We ran MS-PBEl on neutral interstitial N in YAg<sub>2</sub>Si<sub>2</sub> (I4/mmm, tetragonal) (25-atom simulation cell) and found that its DOS near E<sub>F</sub> (about ±0.4 eV) is 0.234 states/eV per atom.

When Mo<sub>3</sub>GaB<sub>3</sub> (Imm2, orthorhombic) is calculated with HSE12s (remark: doubtful: it includes the strain energy of another functional's geometry), the energy relative to the composition-weighted average of Mo<sub>3</sub>B<sub>4</sub> and Mo<sub>3</sub>Ga<sub>4</sub> in their Immm forms is 21.14 meV atom⁻¹.

We ran GGA-PBEsol on RaCa<sub>2</sub>Sb<sub>2</sub> (P-3m1, trigonal) and found that its single-crystal elastic constant C13 is 21.51 GPa, its single-crystal elastic constant C33 is 43.39 GPa, its single-crystal elastic constant C44 is 23.99 GPa, its ν<sub>H</sub> is 0.268, its longitudinal sound velocity v<sub>l</sub> (polycrystalline) is 3.420 km/s and its v<sub>t</sub> (polycrystal) is 1.926 km/s.

When the (11-20) surface of Ga4BAs3Sb2 (R3m) (6.0 Å film) is calculated with vdW-DF3-opt2 (remark: doubtful: it includes the strain energy of another functional's geometry), the surface energy γ is 0.72 J/m2.

When InSn<sub>3</sub>Bi (P2<sub>1</sub>/m, monoclinic) is calculated with HISS+SOC, the DOS near E<sub>F</sub> (about ±0.2 eV) is 0.443 states/eV per atom.

We ran r²SCAN on the (100) surface of BaFeP (P4/nmm) (17.1 Å film) and found that its average nearest-neighbour interatomic distance is 2.496 Å, its height difference between the highest and lowest nuclei in the film is 16.14 Å and its closest atom–atom distance is 2.139 Å.

When γ-TiAl (P4/mmm, tetragonal) is calculated with HSEsol, the DOS near E<sub>F</sub> (about ±0.4 eV) is 0.586 states/eV per atom.

When In<sub>2</sub>Ga<sub>4</sub>As<sub>5</sub>Sb (Pm, monoclinic) is calculated with HSE, the calculated HOMO-LUMO energy gap ΔE<sub>HL</sub> is 0.089 eV.

We ran SG4 on the (001) surface plane of Sr<sub>2</sub>AlO<sub>4</sub> (I4/mmm, tetragonal) (film 12.4 angstroms in thickness) (remark: doubtful: it includes the strain energy of another functional's geometry) and found that its surface energy γ is 0.58 J/m2.

When Sb substituting for S (site 1 of 3) in monoclinic Ga2S3 (Cc) (1 in 24) is calculated with r²SCAN, the total magnetization of the cell is 1 μ_B and the maximum atom-resolved spin moment is 0.318 μ_B.

When YNiZn<sub>4</sub> (P-6m2, hexagonal) is calculated with r²SCAN, the formation energy per atom is -0.38 eV atom⁻¹.

We ran GGA-PBEsol on Y<sub>4</sub>CoNi<sub>2</sub>Ga (Pmm2, orthorhombic) and found that its DOS near E<sub>F</sub> (about ±0.4 eV) is 0.871 states/eV per atom and its energy relative to the composition-weighted average of Y<sub>4</sub>Co<sub>3</sub>Ga and Y<sub>4</sub>Ni<sub>3</sub>Ga in their Pmm2 forms is 6.482 meV atom⁻¹.

When the (10-10) surface plane of EuCdSn (P6<sub>3</sub>mc, hexagonal) (film 16.9 angstroms in thickness) is calculated with HSE (remark: doubtful: it includes the strain energy of another functional's geometry), the surface energy γ is 1.06 J/m2.

We ran GGA-PBEsol on Mg<sub>12</sub>PtIn<sub>3</sub> (P4/mmm, tetragonal) and found that its DOS near E<sub>F</sub> (about ±0.4 eV) is 0.419 states/eV per atom.

When a W dopant on a Bi site in trirutile MgBi<sub>2</sub>O<sub>6</sub> (on 1 of 8 sublattice sites) is calculated with r²SCAN, the calculated HOMO-LUMO energy gap ΔE<sub>HL</sub> is 0.000 eV.

We ran HSE on the (0001) surface plane of TaRh<sub>3</sub> (R-3m, rhombohedral) (film 4.4 angstroms in thickness) and found that its WF is 4.81 eV.

When a neutral Ag vacancy in Cs3RbAg2Bi2 (Pm) (32-atom cell, from the pure elements) is calculated with HSE (remark: doubtful: it includes the strain energy of another functional's geometry), the E<sub>form</sub> is 1.11 eV.

We ran HSE on a Li dopant on a Mo site (site 1 of 2) in alpha-NiMoO<sub>4</sub> (on 1 of 4 sublattice sites) (remark: doubtful: the cells may be in different spin or electronic states, so their differences needn't come from the stated change) and found that its calculated maximum gap around the Fermi energy is 2.246 eV, its calculated HOMO-LUMO energy gap ΔE<sub>HL</sub> is 2.246 eV and its total magnetization of the cell is 5 μ_B. Measurements on undoped NiMoO4 (C2/m) find a band gap of 2.2 eV.

We ran HSE on Ni<sub>2</sub>GaP (P2<sub>1</sub>/c, monoclinic) and found that its DOS near E<sub>F</sub> (about ±0.4 eV) is 0.221 states/eV per atom.

We ran GGA-PBEsol on Pb<sub>2</sub>Sn<sub>2</sub>HgS<sub>5</sub> (Cm, monoclinic) and found that its formation energy per atom is -0.44 eV atom⁻¹.

When the (100) surface plane of CaZn<sub>2</sub>GaAl (I-4m2, tetragonal) (film 6.1 angstroms in thickness) is calculated with LDA (remark: doubtful: it includes the strain energy of another functional's geometry), the surface energy γ is 1.36 J/m2.

We ran GGA-PBEsol on La4Zn2In (R-3m) and found that its atomic volume is 28.2 A^3/atom.

We ran r²SCAN on ZrMo<sub>2</sub>Ga<sub>4</sub> (I4/mmm, tetragonal) and found that its mass per unit volume is 8.290 g/cm³, its average nearest-neighbour interatomic distance is 2.613 Å, its a is 6.500 Å, its c-axis lattice parameter is 5.330 Å and its average distance from Mo to its 10 nearest neighbors is 2.696 Å.

When a two-dimensional structure of Cu<sub>2</sub>SnCl<sub>6</sub> (R3, rhombohedral) (1 layer thick) is calculated with HSE06+D3, the calculated minimum direct band gap is 2.522 eV.